DFT results

formula	space group	method	result
Ti2Ru4IrAl3	P4mm	DFT-PBE	electronic density of states near the Fermi level (within about 0.2 eV) 0.475 states/eV per atom
ordered Si0.5Ge0.5	P63/mmc	RPBE	electronic density of states near the Fermi level (within about 0.2 eV) 0.357 states/eV per atom; average Fermi velocity 11.87 10⁵ m/s; total energy per atom referenced to the zinc-blende (B3) structure 350.8 meV atom⁻¹